## In<sub>6</sub>P<sub>3</sub>SbAs<sub>2</sub> (P31m)
r2SCAN+rVV10 results
atomic volume: 27.7 Å^3/atom

## BiSbSe<sub>3</sub> (R3m)
PBE+D3(BJ) results
atomic volume: 27.2 Å^3/atom

## aluminum indium nitride Al<sub>7</sub>InN<sub>8</sub> (P3m1)
MACE-MPA-0+D3(BJ) (machine-learned potential) results
atomic volume: 11.0 Å^3/atom

## ZnAl2 (Immm)
DFT (PBEsol) results
atomic volume: 15.7 Å^3/atom

## zinc cadmium telluride ZnCdTe<sub>2</sub> (Fdd2)
Stillinger-Weber (force field) results
atomic volume: 31.1 Å^3/atom

## PtCs$_{2}$Cl$_{3}$I$_{3}$ (R3m)
DFT (PBE) results
atomic volume: 40.1 Å^3/atom

## K2AlInTe4 (I-42m)
DFT (PBE) results
atomic volume: 35.1 Å^3/atom

## In2TeSe (R3m)
DFT (LDA) results
atomic volume: 31.1 Å^3/atom

## m-lithium zirconate
MACE-MPA-0 (machine-learned potential) results
atomic volume: 10.5 Å^3/atom

## Zn<sub>3</sub>PbSn<sub>2</sub>As<sub>2</sub>P<sub>4</sub> (I2<sub>1</sub>2<sub>1</sub>2<sub>1</sub>)
DFT (PBE) results
atomic volume: 24.6 Å^3/atom

## Ga<sub>4</sub>PNAs<sub>2</sub> (Pm)
GFN1-xTB (tight binding) results
atomic volume: 20.8 Å^3/atom

## NbWS<sub>2</sub>Se<sub>2</sub> (Pm)
r2SCAN+D3(BJ) results
atomic volume: 20.0 Å^3/atom

## titanium tantalum silicide TiTaSi<sub>4</sub> (F222)
PET-MAD-S 1.6 (machine-learned potential) results
atomic volume: 14.1 Å^3/atom

## Si2CGe (R3m)
DFT (PBEsol) results
atomic volume: 14.7 Å^3/atom

## WSiC<sub>2</sub> (R3m)
DFT (PBE) results
atomic volume: 11.8 Å^3/atom

## SnGeSi<sub>4</sub> (Imm2)
DFT (r2SCAN) results
atomic volume: 22.6 Å^3/atom